Computed values

Li2PtBr6 (space group P-31m, No. 162) was studied in rVV10, where its C13 equals 6.82 GPa, its C33 equals 25.18 GPa, its C44 equals 1.40 GPa and its Voigt-Reuss-Hill Poisson ratio ν_VRH equals 0.340.